Relaxed structures from a DFT study of Hf on Si's site next to O on N's site in Si3N4 (P63/m); on the N site with 3 Si at 1.73 to 1.74 Å

They can include metastable forms, forms that only their symmetry keeps from distorting, and reference structures, such as a clean host or a free molecule. Many lattices were held, and may come from another functional. Learned potentials proposed many of the starting structures, and made any amorphous part.

A supercell with the defect (1 Hf, 95 N, 1 O and 71 Si atoms, charge -3), relaxed in r2SCAN:
168
Lattice="0 -13.173 0 11.4082 -6.5865 0 -3.8027 6.5865 11.6245" pbc="T T T"
Si 5.39 -14.71 0.737
Si 10.137 -14.358 0.748
N 5.218 -12.99 0.732
N 1.406 -11.218 0.718
N 8.987 -11.24 0.736
Si 7.407 -10.499 0.731
Si -0.159 -10.43 0.726
N 0.025 -8.79 0.736
N 7.57 -8.833 0.721
Si 9.099 -8.123 0.72
Si 2.366 -7.75 0.726
Hf 5.674 -7.671 0.726
O 3.812 -6.956 0.724
N 8.99 -6.38 0.728
N 1.34 -6.331 0.725
N 5.255 -4.595 0.73
Si 3.626 -3.959 0.727
N 1.01 -2.161 0.708
N 3.803 -2.221 0.726
Si 2.427 -1.158 0.711
N 8.611 -15.267 0.75
Si 0.182 -2.656 2.145
N 10.42 -17.608 2.173
Si 7.839 -15.806 2.185
N 6.227 -15.146 2.197
N 2.404 -13.372 2.152
N 10.028 -13.375 2.204
Si 5.2 -12.042 2.191
Si 9.819 -11.667 2.184
Si 2.246 -11.625 2.164
N 3.845 -11.006 2.24
N 6.613 -11.048 2.19
N 2.519 -8.603 2.246
N 10.01 -8.546 2.161
Si 1.371 -5.414 2.176
Si 9.002 -5.423 2.173
Si 6.057 -5.012 2.249
N -0.008 -4.37 2.18
N 2.796 -4.407 2.19
N 7.648 -4.343 2.201
Si 4.19 -9.264 2.264
N 6.245 -6.67 2.452
Si 5.388 -14.704 3.646
Si 10.057 -14.325 3.638
N 1.387 -11.201 3.621
N 8.979 -11.204 3.637
Si -0.199 -10.501 3.614
Si 7.391 -10.495 3.636
Si 1.62 -8.132 3.607
Si 9.182 -8.101 3.616
N 1.413 -6.388 3.625
N 9.033 -6.375 3.636
Si 3.59 -3.897 3.643
N 1.004 -2.163 3.586
N 3.785 -2.181 3.631
Si 2.409 -1.142 3.59
N 8.631 -15.319 3.651
N 5.223 -12.984 3.654
N 0.014 -8.788 3.669
N 7.606 -8.784 3.67
Si 6.221 -7.734 3.741
N 5.195 -4.519 3.688
N 4.873 -8.8 3.84
Si 0.194 -2.678 5.025
N 2.383 -0.2 5.035
Si 5.186 -12.023 5.096
Si 2.21 -11.65 5.07
N 3.801 -10.993 5.142
N 6.596 -11.019 5.096
N 2.417 -8.567 5.115
N -1.401 -6.79 5.098
Si 1.381 -5.445 5.075
Si 8.993 -5.43 5.081
Si -1.594 -5.068 5.081
Si 6.018 -5.059 5.119
N 0 -4.397 5.056
N 2.784 -4.42 5.091
N 7.614 -4.385 5.097
Si 7.82 -2.669 5.086
N -1.388 -1.975 5.066
N 6.233 -1.971 5.098
N -1.014 2.178 5.079
Si 4.001 -9.271 5.189
N 6.197 -6.774 5.197
N 1.011 -2.183 6.445
N 8.622 -15.344 6.543
N 1.37 -11.192 6.518
N 8.978 -11.202 6.534
Si -0.213 -10.496 6.531
Si 7.391 -10.5 6.545
N 7.592 -8.784 6.547
Si 1.587 -8.111 6.549
Si 9.184 -8.11 6.526
Si -1.383 -7.739 6.544
N 1.408 -6.387 6.536
N 9.022 -6.381 6.535
Si 3.591 -3.916 6.545
N 3.794 -2.198 6.512
Si 5.389 -1.523 6.546
Si 2.407 -1.159 6.469
N 5.218 -12.973 6.55
N -0.008 -8.78 6.561
N 4.814 -8.763 6.633
Si 6.212 -7.741 6.607
N 5.183 -4.599 6.571
N -0.003 -4.405 7.935
Si 0.197 -2.684 7.892
N 2.394 -0.192 7.879
Si 5.189 -12.018 8.003
N 3.805 -10.978 8.019
N 6.594 -11.004 7.999
N 2.42 -8.561 8.008
N -1.422 -6.789 7.99
N 6.209 -6.784 8.043
Si 1.382 -5.436 7.989
Si -1.593 -5.064 7.986
Si 6.017 -5.065 8.02
N 2.795 -4.434 7.991
N 7.612 -4.392 7.995
Si 7.812 -2.674 7.992
N -1.387 -1.98 7.96
N 6.23 -1.972 7.993
Si -2.418 1.142 7.997
Si 2.21 1.523 7.968
N -1.024 2.177 7.984
Si 4.008 -9.26 8.059
N 1.072 -2.214 9.24
Si 2.421 -1.148 9.336
N -0.019 -8.766 9.444
N 7.618 -8.79 9.428
Si -1.394 -7.726 9.447
N 1.417 -6.396 9.434
N -2.415 -4.618 9.437
N 3.808 -2.198 9.396
Si 5.386 -1.515 9.449
N -2.387 0.2 9.448
N 5.232 0.209 9.445
N 1.385 2.063 9.399
Si -0.215 2.692 9.435
N -2.797 4.426 9.441
Si 7.406 -10.503 9.462
N 4.828 -8.734 9.486
Si 1.582 -8.116 9.453
Si 6.254 -7.74 9.49
N 5.182 -4.61 9.462
Si 3.591 -3.909 9.451
Si -2.183 -1.546 9.469
N 2.446 -0.085 10.625
N 0.042 -4.419 10.838
Si 0.387 -2.678 10.815
N -1.284 -2.017 10.83
Si 2.254 1.573 10.835
Si 5.2 -12.011 10.907
N 6.618 -11.024 10.904
N 3.844 -10.931 10.902
Si 4.033 -9.221 10.941
N 2.422 -8.56 10.904
N -1.401 -6.786 10.891
N 6.227 -6.786 10.918
Si 1.397 -5.455 10.896
Si 6.017 -5.079 10.914
Si -1.558 -5.039 10.896
N 2.811 -4.462 10.896
N 7.6 -4.37 10.884
Si 7.791 -2.655 10.892
N 6.211 -1.959 10.902
Si -2.432 1.173 10.898
N -1.009 2.182 10.888
